DFT results

formula & space group & method & result \\
\hline
K2Be(C2O4)2 (potassium beryllium oxalate) & Pnma, No. 62 & r2SCAN & electron density of states mass 9.6 m_e; effective density of conduction states at 300 K 7.4e+20 per cm³; distance to the next conduction band 0.00 eV; hole mass 14 m_e; hole density of states mass 14 m_e; effective density of valence states at 300 K 1.3e+21 per cm³ \\
SrCu2(SeO3)2Cl2 & P21, No. 4 & r2SCAN & electron density of states mass 4.1 m_e; effective density of conduction states at 300 K 2.1e+20 per cm³; distance to the next conduction band of its spin 0.11 eV; distance to the conduction bottom of the other spin 0.11 eV; hole mass 16 m_e; hole density of states mass 8.4 m_e \\
AgSnO(PO4) & C2/c, No. 15 & r2SCAN & electron density of states mass 0.40 m_e; effective density of conduction states at 300 K 6.4e+18 per cm³; distance to the next conduction band 3.04 eV; hole mass 4.9 m_e; hole density of states mass 4.7 m_e; effective density of valence states at 300 K 2.6e+20 per cm³ \\
Dy2SnS5 & Pbam, No. 55 & r2SCAN & electron density of states mass 0.27 m_e; effective density of conduction states at 300 K 3.5e+18 per cm³; distance to the next conduction band 1.09 eV; hole mass 1.0 m_e; hole density of states mass 1.7 m_e; effective density of valence states at 300 K 5.5e+19 per cm³ \\
Sr3CoInO6 & R-3c, No. 167 & r²SCAN+U & electron density of states mass 27 m_e; effective density of conduction states at 300 K 3.5e+21 per cm³; distance to the next conduction band 0.00 eV; hole mass 3.8 m_e; hole density of states mass 6.8 m_e; effective density of valence states at 300 K 4.4e+20 per cm³ \\
FrSnP & P63mc & r²SCAN+rVV10 & electron density of states mass 0.18 m_e; effective density of conduction states at 300 K 1.9e+18 per cm³; distance to the next conduction band 0.53 eV; hole mass 0.32 m_e; hole density of states mass 0.96 m_e; effective density of valence states at 300 K 2.4e+19 per cm³ \\
ZnScRhO4 & Imma & r2SCAN & electron density of states mass 0.61 m_e; effective density of conduction states at 300 K 1.2e+19 per cm³; distance to the next conduction band 0.76 eV; hole mass 2.1 m_e; hole density of states mass 2.1 m_e; effective density of valence states at 300 K 7.7e+19 per cm³ \\
Ba3VS5 & Pnma, No. 62 & r²SCAN+rVV10 & electron density of states mass 11 m_e; effective density of conduction states at 300 K 8.8e+20 per cm³; distance to the next conduction band of its spin 0.00 eV; hole mass 5.5 m_e; hole density of states mass 4.7 m_e; effective density of valence states at 300 K 2.5e+20 per cm³ \\
RbAuH4 & C2/c, No. 15 & r2SCAN & electron density of states mass 1.8 m_e; effective density of conduction states at 300 K 6.2e+19 per cm³; distance to the next conduction band 0.84 eV; hole mass 1.0 m_e; hole density of states mass 1.3 m_e; effective density of valence states at 300 K 3.6e+19 per cm³ \\
IrTe6Cl3 & R-3c, No. 167 & r²SCAN+rVV10 & electron density of states mass 1.7 m_e; effective density of conduction states at 300 K 5.8e+19 per cm³; distance to the next conduction band 0.00 eV; hole mass 0.71 m_e; hole density of states mass 1.2 m_e; effective density of valence states at 300 K 3.3e+19 per cm³ \\
Ni2GeF8 & C2/m, No. 12 & r²SCAN+U & electron density of states mass 5.8 m_e; effective density of conduction states at 300 K 3.5e+20 per cm³; distance to the next conduction band of its spin 0.14 eV; hole mass 20 m_e; hole density of states mass 18 m_e; effective density of valence states at 300 K 1.9e+21 per cm³ \\
InNbF6 & Fm-3m, No. 225 & r2SCAN & electron density of states mass 37 m_e; effective density of conduction states at 300 K 5.7e+21 per cm³; distance to the next conduction band 0.00 eV; hole mass 1.5 m_e; hole density of states mass 3.4 m_e; effective density of valence states at 300 K 1.6e+20 per cm³ \\
Sr2Nb2O7 (strontium pyroniobate) & C2/m, No. 12 & r2SCAN & electron density of states mass 9.3 m_e; effective density of conduction states at 300 K 7.2e+20 per cm³; distance to the next conduction band 0.12 eV; hole mass 2.6 m_e; hole density of states mass 2.6 m_e; effective density of valence states at 300 K 1.1e+20 per cm³ \\
Li4PdGeO6 & C2, No. 5 & r2SCAN & electron density of states mass 6.1 m_e; effective density of conduction states at 300 K 3.8e+20 per cm³; distance to the next conduction band 0.16 eV; hole mass 4.0 m_e; hole density of states mass 4.8 m_e; effective density of valence states at 300 K 2.6e+20 per cm³ \\
BaLaCrTiO6 & Pmma, No. 51 & r²SCAN+U & electron density of states mass 3.8 m_e; effective density of conduction states at 300 K 1.8e+20 per cm³; distance to the next conduction band of its spin 0.00 eV; hole mass 6.0 m_e; hole density of states mass 13 m_e; effective density of valence states at 300 K 1.2e+21 per cm³ \\
Ba2SnSb2 & Cmc21 & r²SCAN+rVV10 & electron density of states mass 0.75 m_e; effective density of conduction states at 300 K 1.6e+19 per cm³; distance to the next conduction band 0.00 eV; hole mass 0.26 m_e; hole density of states mass 0.49 m_e; effective density of valence states at 300 K 8.5e+18 per cm³ \\
TlEu(SO4)2 & P2/c & r2SCAN & electron density of states mass 20 m_e; effective density of conduction states at 300 K 2.2e+21 per cm³; distance to the next conduction band of its spin 0.00 eV; distance to the conduction bottom of the other spin 3.93 eV; hole mass 17 m_e; hole density of states mass 10 m_e \\
K2AmP4O12 & I-4 & r2SCAN & electron density of states mass 0.33 m_e; effective density of conduction states at 300 K 4.7e+18 per cm³; distance to the next conduction band of its spin 1.40 eV; distance to the conduction bottom of the other spin 0.10 eV; hole density of states mass 22 m_e; effective density of valence states at 300 K 2.5e+21 per cm³ \\
La6FeBr10 & P41, No. 76 & r²SCAN+rVV10 & electron density of states mass 5.2 m_e; effective density of conduction states at 300 K 3e+20 per cm³; distance to the next conduction band 0.00 eV; hole mass 13 m_e; hole density of states mass 9.9 m_e; effective density of valence states at 300 K 7.8e+20 per cm³ \\
BaCaCdBi2 & Cmc21, No. 36 & r²SCAN+rVV10 & electron density of states mass 0.29 m_e; effective density of conduction states at 300 K 3.9e+18 per cm³; distance to the next conduction band 0.32 eV; hole mass 0.23 m_e; hole density of states mass 0.31 m_e; effective density of valence states at 300 K 4.3e+18 per cm³ \\
NaLuTe2 & R-3m, No. 166 & r²SCAN+rVV10 & electron density of states mass 1.3 m_e; effective density of conduction states at 300 K 3.9e+19 per cm³; distance to the next conduction band 1.53 eV; hole mass 0.48 m_e; hole density of states mass 1.0 m_e; effective density of valence states at 300 K 2.7e+19 per cm³ \\
Fr2PbCl4 & I4/mmm, No. 139 & r²SCAN+rVV10 & electron density of states mass 0.89 m_e; effective density of conduction states at 300 K 2.1e+19 per cm³; distance to the next conduction band 0.00 eV; hole mass 0.37 m_e; hole density of states mass 1.1 m_e; effective density of valence states at 300 K 2.7e+19 per cm³ \\
SrGeO2S & Cmcm & r2SCAN & electron density of states mass 0.44 m_e; effective density of conduction states at 300 K 7.2e+18 per cm³; distance to the next conduction band 1.47 eV; hole mass 1.9 m_e; hole density of states mass 2.5 m_e; effective density of valence states at 300 K 9.7e+19 per cm³ \\
Cs5Nb2S4Cl9 & Immm & r²SCAN+rVV10 & electron density of states mass 9.4 m_e; effective density of conduction states at 300 K 7.3e+20 per cm³; distance to the next conduction band 0.29 eV; hole mass 2.8 m_e; hole density of states mass 7.2 m_e; effective density of valence states at 300 K 4.8e+20 per cm³ \\